First-principles data

* Ru2Co2PdSi10 [R3m, #160]: SCAN density of states within about 0.4 eV of the Fermi energy 0.335 states/eV per atom